* otherwise hydrogen-terminated Si(111) surface, band of the symmetric Ge-H stretch of GeH3 bonded to Si (2 modes per cell) at the reacting site after the step Ge2H6(g) → GeH3* + GeH3* (at two neighbouring top atoms (bare Si and bare Si)), A_cell = 1.2 nm²: DFT (PBEsol) (remark: the product may have lower forms) intensity-weighted harmonic frequency ΣI_iω_i/ΣI_i 2061 cm⁻¹
* a-In–Ga–Zn–O with cation ratio In:Ga:Zn = 1:4:1, Ga atom (bonded to 6 O; 3.82 Å from the defect) at an O vacancy holding two H (charge +2; as one H on metal and a hydroxyl; the missing O was bonded to 1 In, 1 Ga and 1 Zn; nearest metals Ga at 2.0 Å, In at 2.2 Å, Zn at 2.2 Å, Ga at 3.2 Å and Ga at 3.8 Å): HSE06 on r²SCAN geometries (remark: such values missed their lab check; a learned potential made the glass) C_Q(⁷¹Ga) -19.3 MHz
* V_O–Al complex (2 Al in place of 2 Hf adjacent to the vacancy) near the HfO2/In2O3 interface (both amorphous), 2.0 Å into the a-HfO2 from interface 1: hybrid DFT (HSE06) (remark: one site in one model) net spin magnetic moment in charge state +1 1 μB, peak single-atom spin from Hirshfeld population analysis, on O, in the +1 charge state 0.56 μB
* rutile TiO2 (P42/mnm), F on O's site next to a vacancy of Ti, charge -3, atom: O with 2 Ti at 1.81 to 1.82 Å, 2.0 Å from the defect: DFT (r2SCAN) O Bader charge q (ground state) -0.99 e, Bader charge difference Δq of O (defective minus pristine crystal) 0.18 e
* etch reaction of SiH(OH)2-SiH3 with NH4⁺/F⁻ (silicon cluster model, Si-Si bond breaking, aqueous), associative mechanism, 3 additional explicit waters, preformed etchant complex at 1 mol/L: PBE0-D3(BJ)/SMD//B3LYP-D4 (remark: this method missed its lab check) overall free-energy barrier ΔG‡ (25 °C, largest climb from the reactants or any earlier minimum) 50.6 kJ mol⁻¹, log10(k_Eyring/s⁻¹) per bond at 25 °C with 1 mol/L pre-associated etchant 3.9
* tungsten disulfide, struck S lattice atom, 2H, atom with 3 W neighbours, 168-atom supercell, 0 K, lattice constants from r2SCAN+rVV10, PKA direction ≈3° from [11-20], 47° from the direction to a bonded neighbour, path passing 0.2 Å from the S atom 3.2 Å along it, one MD run with a 24.8 eV PKA: r²SCAN molecular dynamics potential energy relative to the perfect crystal at 444.04 fs 13.47 eV, potential energy relative to the perfect crystal at 664.99 fs 12.55 eV
* ZnO:P (P63mc, [P] = 1.2×10²¹ cm⁻³, 2.78% of Zn sites), neutral dopant superlattice, lattice fixed at the undoped r2SCAN value, C_s site, without SOC: TASK on r²SCAN geometries (remark: not checked against measurements; another form is close in energy, and other methods may prefer it) doping shift ΔE_v of the lowest-energy component of the split VB edge -0.032 eV, spectral weight of the lowest sublevel of the split valence band edge 35 %, shift caused by doping in the second lowest of the levels split from the top of the valence band 0.069 eV, spectral weight of the second-lowest sublevel of the split valence band edge 32 %
* reactant complex (RC) of MoOCl3 + HN(CH3)2 → MoO(N(CH3)2)Cl2 + HCl, a gas-phase protolysis, spin-1/2 state: PBE0-D3(BJ)//ωB97X-D3(BJ) (remark: not checked against measurements) ΔH(298 K) relative to separated reactants -148.1 kJ mol⁻¹
* fifth intermediate in the aqueous cleavage of the Si-N bond of Si(OSiH3)(NH2)2-NHSiH3 (a cluster model of silicon oxynitride) by water (helped by NH3), 3 further explicit waters, etchant at 1 mol/L, associative path; at this point: adduct: B3LYP-D4/C-PCM silicon–nitrogen separation along the bond to the leaving group 2.011 angstrom
* silicon carbodiimide nitride (Aea2, no. 41), substitutional Ir on the Si site: r²SCAN with HSE06 band edges (remark: such peaks were too low in GaN) photoluminescence peak energy for radiative recombination of a conduction-band electron with the defect in charge state 0 2.29 eV
* gaseous Al(SH), name: (sulfanyl)aluminium: binary-encounter-Bethe (BEB) theory on G0W0 levels//ωB97X-D3(BJ) (remark: not checked against measurements) total ionization cross section at an incident electron energy of 10 eV 0.436 Å², total ionization cross section at an incident electron energy of 12 eV 1.42 Å², total ionization cross section at an incident electron energy of 15 eV 3.00 Å², total ionization cross section at an incident electron energy of 20 eV 5.16 Å², total ionization cross section at an incident electron energy of 30 eV 7.42 Å², total ionization cross section at an incident electron energy of 50 eV 8.45 Å²
* gaseous Se(OEt)2, name: diethoxoselenium: G0W0@ωB97X-D3(BJ)//ωB97X-D3(BJ) binding energy of the occupied level numbered 7 from the HOMO, degenerate sets counted once 14.8 eV, binding energy of the occupied level numbered 8 from the HOMO, degenerate sets counted once 15.2 eV, binding energy of the occupied level numbered 9 from the HOMO, degenerate sets counted once 16.1 eV, binding energy of the occupied level numbered 10 from the HOMO, degenerate sets counted once 16.5 eV, binding energy of the occupied level numbered 11 from the HOMO, degenerate sets counted once 16.8 eV, binding energy of the occupied level numbered 12 from the HOMO, degenerate sets counted once 19.8 eV